Calculated properties

PBEsol on r²SCAN geometries gives diffusion of interstitial Ni in W (wolfram) [Pm-3n] (remark: the same calculation in r2SCAN missed its lab check) an E_saddle,max − E_sub of 4.81 eV.

DFT (r2SCAN) gives the vacancy-Si pair (V_In–Si_Ga) in InGaZnO4 (indium gallium zinc oxide) [P2/m] (with its cations ordered, on the In site with 6 O neighbours at a mean 2.19 Å, net spin 2 μB at charge +2 and 1 μB at charge +1) (remark: the same atoms are lower as another defect) a configuration coordinate displacement ΔQ for the +2/+1 transition of 5.70 amu^½ Å and a maximum atomic displacement between charge states +2 and +1 of 1.04 Å.

DFT (PBEsol) predicts that the band of the O-H stretch of weakly hydrogen-bonded OH bonded to Ga and Si (one mode per cell) at the reacting site after the step O-SiMe3* + GaMe3 → O-GaMe2* + SiMe4 (earlier: SiMe3(NMe2) binds at O-H and loses NMe2 as HNMe2) on α-cristobalite SiO2(101) with 4.9 single silanols per nm² (1.6 nm² cell) (remark: the product may have lower forms) has a ⟨d⟩ of the stretching bonds of 0.991 Å.

r²SCAN-D4/SMD//B3LYP-D4 predicts that the cleavage of the Si–Cl bond in the Si(SiH3)3–Cl cluster model of halogen-etched silicon by OH⁻ in aqueous solution (6 further explicit waters, etchant at 1 mol/L, direct path with no adduct) (remark: this method missed its lab check; rough, as its top isn't a saddle) has a ΔG‡ at 25 °C (maximum rise in G from the reactants or any prior minimum) of 30.6 kJ/mol and a log10 of the per-bond transition state theory rate in s⁻¹ at 25 °C in 1 M etchant of 7.4.

PBEsol on r²SCAN+rVV10 geometries predicts that a shorted capacitor of wurtzite Al0.67Sc0.33N (0001) between Pt(111) electrodes (8 cation planes thick, ordered alloy with zigzag chains of the rarer cation, fcc Pt strained to fit the film, abrupt single-domain model, with 1 N removed and 1 O added for each outermost cation at its top interface, polarized away from the top interface) (remark: the same calculation in HSE06 missed its lab check) has a Φ_n (P pointing away from the interface) of 1.52 eV, an electron barrier height for polarization directed toward the interface of 1.87 eV, a p-type SBH (polarization away from the interface) of 1.37 eV and a hole Schottky barrier height with polarization pointing toward the interface of 1.03 eV.

HSE06 ΔSCF on r²SCAN+rVV10 geometries gives a Hf atom (bonded to 4 Cl, and to O and N of the surface) of intact adsorbed HfCl4 on aminated monoclinic HfO2(001), with 3.8 bridging NH2 and 3.8 bridging OH per nm² (coverage 0.95 per nm²) (remark: not checked against measurements; the surface is metastable, as it has a lower form; less sure for a transition metal in a compound) a Hf 4f7/2 chemical shift referenced to the hafnium atom bonded to 4 Cl in the free HfCl4 molecule of -2.66 eV.

HISS gives Ge dangling bond with two Ge and one O back bonds near the Ge(001)/Al2O3 interface (0.3 Å into the Ge from interface 2, the lower (001) face of Ge against Al2O3, total charge 0, reaction: Ge-H + H2O → Ge-OH + H2) (remark: one path at one site in one model; not checked against measurements) an E_a (forward) of 1.94 eV, a barrier height for the reverse reaction of 0.96 eV and an energy difference between final and initial states, E_f − E_i of 0.99 eV.

DFT (r2SCAN) gives cleavage through a sheet of B on N sites in the (10-10) plane of TaN [P-6m2] (WC-type structure, 2.95 B per nm² or 1 per 4 primitive cells of the plane, neutral cell, cut between atomic planes 1.70 Å apart, with N outermost on one side and Ta on the other, with B on the relaxed surface after cleaving, on the side cut with Ta outermost) (remark: r2SCAN probably overstates the clean faces' magnetism) a QTAIM atomic charge q(B) of -1.32 e, a closest B-Ta contact of 2.176 Å and a height h_B above the highest host surface atom of 0.26 Å.